Computed values

otherwise hydrogen-covered silicon (110) face, band of the bend of SiH bonded to Si (mixed with the bend of SiH bonded to three Si; one mode per cell) at the reacting site after the step SiH2Cl* → SiH* + HCl(g) (at two bonded surface atoms (Si-SiH2Cl and Si-H)), in-plane cell area of 1.3 nm²
functional: PBEsol
remark: not checked against measurements; the product may have lower forms
out-of-plane IR intensity per cell: 2.3 km/mol

neutral Fe atom interacting with a neutral Xe atom in vacuum, most stable electronic state found
functional: scalar-relativistic r2SCAN
ε_HOMO(R = 0.3 Å): -3.64 eV
ε_HOMO(R = 0.35 Å): -5.06 eV
ε_HOMO(R = 0.4 Å): -5.53 eV
ε_HOMO(R = 0.45 Å): -6.66 eV
ε_HOMO(R = 0.5 Å): -6.61 eV
ε_HOMO(R = 0.6 Å): -6.27 eV

NO adsorbed on the Si-terminated (112) surface of tetragonal MoSi2
functional: optB88-vdW//rev-vdW-DF2
remark: the same calculation in rev-vdW-DF2 missed its lab check; the surface itself rearranges
E_ad (negative = bound): -2.59 eV
formation energy referenced to gas-phase NH3, H2O and H2: 1.51 eV

a free-standing (-111) film of 6 cation layers cut from monoclinic (P21/c) HfO2, bare, doped with 1 Ce for Hf per 44 Å² cell, dopants in the middle layers
functional: r2SCAN on r2SCAN+rVV10 geometries
remark: not checked against measurements
solution energy (taking up fluorite CeO2 and giving off monoclinic HfO2): 1.010 eV per Ce
absolute change on doping in the vacuum-level difference between the two faces: 0.04 eV